DFT results

Sc3GaS2 (space group Immm) by r2SCAN => number of 3p electrons per sulfur atom in filled states 4.7, DOS-weighted average of E − E_F over occupied S 3p states -5.04 eV
Zr4CSb2P (space group P-3m1) by r2SCAN => ρλ along the worst axis 21.5 ×10⁻¹⁶ Ω m²
CaBiO2F (space group P2_1/m) by r2SCAN => effective mass of electrons 0.81 m0
Ca2EuRuO6 (space group Pc) by r2SCAN => average net Bader charge per Ca atom 1.58 e, average net Bader charge per Eu atom 2.04 e, average net Bader charge per Ru atom 2.15 e, average net Bader charge per O atom -1.22 e